First-principles data

compound & space group & case & functional & remark & result \\
\hline
ordered Ti2Mo0.5W0.5Cr3 & I4/mmm, #139 & - & DFT-HSE06 & doubtful: a missing or small moment may come from starting with too little spin, or none & near-Fermi-level density of states (DOS, window half-width ≈ 0.4 eV) 1.037 states/eV per atom; highest Γ-point phonon frequency of the simulation cell 304.0 cm⁻¹ \\
Ca4Cu & Pm-3m, #221 & gold-for-copper substitution (Au_Cu), 1 out of 8 & r2SCAN-L & doubtful: it includes the strain energy of another functional's geometry & substitutional energy -1.49 eV \\